First-principles data

C (R-3m), sheet, 4 layers | DFT (LDA) | cleavage energy 0.14 J/m2